Q: What does PBE0-D3(BJ)//ωB97X-D3(BJ) give for gaseous ScCl3(NH3) (name: amminetrichloroscandium) (remark: not checked against measurements)?
A: The IE_v is 10.48 eV, the adiabatic ionization energy (AIE) is 10.00 eV, the VEA is 0.39 eV, the adiabatic electron affinity EA_ad is 0.68 eV and the vertical photodetachment energy of the anion is 1.47 eV.

Q: What does PBE0-D3(BJ)//ωB97X-D3(BJ) give for gaseous NH2Cl (name: chloroamine)?
A: The IE_v is 10.24 eV.